DFT results

| Formula | Theory | Remark | ΔEf [CH₄(g)/H₂(g) reference] [eV] |
|---|---|---|---|
| cyclo[CCHCHCHCH]* on Al/Co-terminated CoAl(110) | r²SCAN+rVV10//rev-vdW-DF2 | the same calculation in rev-vdW-DF2 missed its lab check; the slab's lower magnetic state isn't used | 6.30 |